When an orthorhombic (Pca2_1) ZrO2(001) ferroelectric capacitor with W(110) electrodes at zero bias (8 cation planes thick, bcc W strained to fit the film, abrupt single-domain model, polarization counted from cubic fluorite, with 1 O added for each outermost cation at its top interface, polarized away from the top interface) is calculated with r2SCAN+rVV10 (remark: not checked against measurements), the normal component of the zero-field polarization for the geometry of the film's central layers, measured from centrosymmetric cubic fluorite is 53.7 μC/cm², the electric displacement field at the center of the film is 53.8 μC/cm², the out-of-plane strain at the film centre with respect to bulk constrained to the same in-plane lattice is -0.1 % and the bulk value of the average out-of-plane cation–anion polar shift is 0.29 Å.
When the C-Ta pair (C_{O}–Ta_{Hf}) in monoclinic hafnium(IV) oxide [P21/c, #14] (charge +2, spin 1/2, on the O site with 3 Hf at a mean 2.08 Å, about C1 symmetry, nucleus: C with 1 O at 1.44 Å, 1 Ta at 2.05 Å and 1 Hf at 2.28 Å, part of the defect and with the most spin) is calculated with DFT-HSE06, the isotropic HFCC for ¹³C is 84.3 MHz, the axial component b of the carbon-13 hyperfine tensor (A∥ = a + 2b) is 62.3 MHz, the Voronoi spin population of the atom is 0.684 electrons, the l = 0 projected spin population in the atom's PAW sphere is 0.023 electrons and the local p-channel spin population (PAW-sphere projection) is 0.339 electrons.
We ran r2SCAN+rVV10 on a surface O atom (bonded to Ta, and to Hf of the adsorbate; 1.0 Å below the adsorbate-free surface's top heavy atom) beside the adsorbed product of the step O-H* + O-Hf(NMe2)3* → (O)2Hf(NMe2)2* + HNMe2 (earlier: Hf(NMe2)4 binds at O-H and loses NMe2 as HNMe2) on amorphous Ta2O5 bearing 4.7 OH groups per square nanometer (at a coverage of 0.79/nm²) (remark: one small patch, and a learned potential made the glass; the surface is metastable, as it has a lower form; the product may have lower forms) and found that its O–Ta bond length is 1.91 Å and its O–Hf(ads) bond length is 1.99 Å.
We ran ωB97M-V/SMD//B3LYP-D4 with 12 explicit outer waters and a learned potential's vibrations on the aqueous conversion of [Mn(C2H3O2)(OH)(H2O)4] (octahedral, sextet, ligand bound by 1 carboxyl O) to [Mn(C2H3O2)(OH)(H2O)3] (octahedral, sextet, ligand bound by 2 carboxyl O) (balanced by liquid water; ligand, in any protonation state: acetate) (remark: not checked against measurements; unsure by about 10 kJ/mol) and found that its standard Gibbs energy change at 25 °C is 10.0 kJ/mol.
When a near-interface V_O–H defect in the m-HfO2(001)/a-SiO2 stack (0.8 Å from interface 2, on the monoclinic HfO2 side) is calculated with TASK (remark: one site in one model; the same calculation in HSE06 missed its lab check), the ε(+1/0) − E_VBM (monoclinic HfO2) is 4.62 eV.
When the aqueous cleavage of the Si-Ge bond of Si(OH)-Ge at a corner of a ten-atom cage cut from silicon and capped with H, as on a (111) face, with Si elsewhere (a cluster model of SiGe) by HF2⁻ (3 additional explicit H₂O, etchant at 1 mol L⁻¹, associative reaction path) is calculated with ωB97M-V/SMD//B3LYP-D4 (remark: this method missed its lab check; no saddle was found, so a constrained structure stands in for it), the Gibbs energy of the Si–Ge cleavage transition state (TS2) at 25 °C measured from the reactants at infinite separation is 50.4 kJ/mol.
When CH3OH adsorbed on Mo(110) precovered with 2.9 (CH3)3CN per nm² (1.75 nm² cell) is calculated with RPBE//rev-vdW-DF2 (remark: the same calculation in rev-vdW-DF2 missed its lab check on clean surfaces), the adsorption energy E_ads (negative = bound) is 0.48 eV.
We ran DD-r2SCAN on the Ga-vacancy pair (Ga_{Si}–V_{Si}) in 4H-carborundum (at two h-type Si lattice sites, spin moment 2 μB in the -1 charge state and 3 μB in the -2 charge state) (remark: the same atoms are lower as another defect; the spin is unsure; may be a broken-symmetry spin state; the pair isn't bound at some charges) and found that its total mass-weighted distortion ΔQ (-1/-2) is 0.66 amu^½ Å and its ΔR_max between charge states -1 and -2 is 0.07 Å.
When an ordered monolayer of the carboxylic acid C8H8O2 (R-COOH → RCOO* + ½ H2, R = benzyl) on pristine (0001) facet of Co (Γ = 3.17 molecules nm⁻², 1/cell) is calculated with rev-vdW-DF2 (remark: not checked against measurements; uncertain by about 0.2 μB), the change in spin moment of the ferromagnetic slab upon adsorption is 0.0 μB per molecule.
We ran DFT-r2SCAN on the S-F pair (S_{O}–F_{i}) in α-quartz silicon(IV) oxide [P3221, #154] (ground-state configuration in each charge state) (remark: the supercell may bias an open shell's anisotropy; not checked against measurements) and found that its formation energy sensitivity to equibiaxial tensile strain in the (001) plane for the defect with charge 0, ∂E_form/∂ε is -195 meV/%, its dE_f/dε for uniaxial stress ∥ [100] (ε > 0 in tension, q = 0, min. over orientations) is -106 meV/% and its strain derivative of the defect formation energy for uniaxial stress along [100] (tensile strain positive), charge state 0, maximum over defect orientations is -41 meV/%.
We ran B3LYP-D4/C-PCM on the first intermediate in the aqueous cleavage of the B-O bond of B(OH)2-OSi(OH)3 (a cluster model of borosilicate glass) by H3PO4 (4 further explicit waters, etchant at 1 mol/L, associative path; at this point: adduct) and found that its B–O_LG distance (LG: leaving group) is 1.449 Å.
We ran DFT-r2SCAN on cleavage along the (100) plane of cubic CaF2 (calcium difluoride) [Fm-3m, #225] (CaF2-type lattice, split-layer cleavage with F outermost on each face) (remark: this cut was chosen for its relaxed work, and a flat one may break fewer bonds) and found that its dangling-bond density of the as-cut surface is 67.7 per nm².
We ran ωB97M-V/C-PCM//B3LYP-D4 on the scission of the B–O bond in the borosilicate glass model cluster B(OH)2-OSi(OH)3 by aqueous OH⁻ (2 additional explicit H₂O, etchant at 1 mol L⁻¹, associative reaction path) (remark: this method missed its lab check) and found that its free energy of the pre-reaction complex with respect to the isolated reactants at 25 °C is -48.8 kJ/mol, its G(TS1) − G(separated reactants) for B–O formation at 25 °C is 2.1 kJ/mol, its Gibbs energy change from the separated reactants to the first intermediate (adduct) at 25 °C is 4.1 kJ/mol, its ΔG(IM2) relative to isolated reactants (adduct, T = 25 °C) is -47.5 kJ/mol, its G_rel of the 3rd TS (B-O bond-breaking step, T = 25 °C, zero at isolated reactants) is 2.8 kJ/mol and its free energy of the product complex with respect to the isolated reactants at 25 °C is -41.8 kJ/mol.
We ran DFT-HSE06 on interstitial Ru (Ru_{i}) in tellurobismuthite (dibismuth tritelluride) (each chemical potential set to the energy per atom of the pure element) (remark: a lower state may be missing; a hybrid suits this metal reservoir poorly; not checked against measurements) and found that its defect formation energy with EF halfway between the VBM and CBM is 1.10 eV, its stable charge state q at midgap EF is 2 e, its charge-state +2 formation energy (EF at the VB maximum) is 0.23 eV, its charge-state +1 formation energy (EF at the VB maximum) is 0.83 eV, its charge-state 0 formation energy (EF at the VB maximum) is 1.57 eV and its charge-state -2 formation energy (EF at the VB maximum) is 3.18 eV.
When the insertion channel of the gas-phase SiCl2 + CoCl2 reaction leading to Co(SiCl3)Cl is calculated with ωB97X-D3(BJ), the Co–Cl interatomic distance for the bond that reacts in the first reactant is 2.09 Å, the Co–Cl Mayer bond order in the first reactant (reacting bond) is 1.13 and the Hirshfeld stockholder charge of the first reactant's cobalt atom is 0.44 e.
When a C atom (in C4H10Al; bonded to 2 H, C and Al, and to Al of the surface) of reacted AlEt3 (split into C4H10Al (on Al and N) and C2H5 (on Al)) on bare AlN(10-10) surface (at a coverage of 1.08/nm²) is calculated with r2SCAN ΔSCF on r2SCAN+rVV10 geometries (remark: not checked against measurements; other products may be lower), the C 1s binding energy shift relative to C bonded to 2 H, C and Al in gas-phase triethylaluminum is -0.18 eV, the initial-state C 1s CLS referenced to C bonded to 2 H, C and Al in AlEt3 vapor is 1.26 eV and the ΔEFS, final-state C 1s shift relative to C with 2 H, C and Al neighbours in free triethylaluminium is -1.44 eV.